We ran r2SCAN with half a core hole on an O atom (neighbours Ga at 1.90 Å (which has 4 O), Ga at 1.99 Å (4 O), In at 2.26 Å (6 O), In at 2.41 Å (6 O)) in amorphous In-Ga-Zn oxide (In:Ga:Zn = 3:2:1) (defect-free, quenched sample 3, 1 eV broadening, energy scale calibrated to ZnO's measured peak) (remark: not checked against measurements; a learned potential made the glass) and found that its O K-edge σ_abs at peak 1 of 2 is 1.15 Mb and its O K-edge absorption cross section at the 2nd of 2 peaks is 1.31 Mb.

We ran LAK with a full core hole on r2SCAN geometries on an O atom (neighbours Zn at 1.93 Å (which has 3 O), Zn at 2.01 Å (4 O), In at 2.18 Å (6 O), In at 2.20 Å (5 O); 2.59 Å from the defect) at an O vacancy (charge +2; the missing O was bonded to 3 In and 1 Zn; nearest metals In at 2.2 Å, Zn at 2.2 Å, In at 2.5 Å, In at 2.5 Å and Zn at 3.2 Å) in a-In-Zn-O (cation ratio In:Zn = 1:2) (1 eV broadening, energy scale calibrated to ZnO's measured peak) (remark: not checked against measurements; a learned potential made the glass; includes a lasting rearrangement of the glass) and found that its O K-edge σ_abs at peak 1 of 2 is 0.90 Mb and its O K-edge absorption cross section at the 2nd of 2 peaks is 0.84 Mb.

When an O atom (neighbours Zn at 1.97 Å (which has 4 O), In at 2.10 Å (5 O), In at 2.13 Å (6 O), Zn at 2.19 Å (5 O)) in a-In–Ga–Zn–O with cation ratio In:Ga:Zn = 2:1:3 (defect-free, quenched sample 6, 1 eV broadening, energy scale calibrated to ZnO's measured peak) is calculated with r2SCAN with a full core hole (remark: not checked against measurements; a learned potential made the glass), the O K-edge σ_abs at peak 1 of 2 is 1.15 Mb and the O K-edge absorption cross section at the 2nd of 2 peaks is 0.39 Mb.

We ran r2SCAN with half a core hole on the mean spectrum of 64 random O atoms in amorphous In-Ga-Zn oxide (In:Ga:Zn = 1:3:6) (defect-free, 1 eV broadening, energy scale calibrated to ZnO's measured peak) (remark: not checked against measurements; a learned potential made the glass) and found that its O K-edge peak absorption cross section (single peak) is 1.06 Mb.